Calculated properties

According to PBEsol on HSE06 geometries, Va_O in monoclinic HfO2 (charge +1, spin 1/2, on the O site with 3 Hf at a mean 2.08 Å, about C1 symmetry, nucleus: Hf with 6 O at 2.03 to 2.22 Å, with the most spin) (remark: hardly checked against measurements for such a metal; the orbital term is left out, and may be large; the isotropic part lacks core polarization) has an isotropic ¹⁷⁷Hf hyperfine coupling a of 149 MHz and an axial ¹⁷⁷Hf hyperfine coupling b (A∥ = a + 2b) of 12.5 MHz. At the r2SCAN + Boltzmann transport with a constant mean free path level, La3 Pd4 Si4 (space group Immm, no. 71) (r2SCAN-optimized geometry with lattice parameters a < b < c) (remark: this method missed its lab check; so anisotropic that a polycrystal's value can lie far from the mean) shows an ordinary weak-field Hall coefficient at 295 K (negative if electron-like) (field along a) of 3.60 ×10⁻¹⁰ m³/C, an ordinary weak-field Hall coefficient at 295 K (negative if electron-like) (field along b) of 1.10 ×10⁻¹⁰ m³/C, an ordinary weak-field Hall coefficient at 295 K (negative if electron-like) (field along c) of -0.774 ×10⁻¹⁰ m³/C and an ordinary weak-field Hall coefficient at 295 K (negative if electron-like) (averaged over directions) of 1.31 ×10⁻¹⁰ m³/C.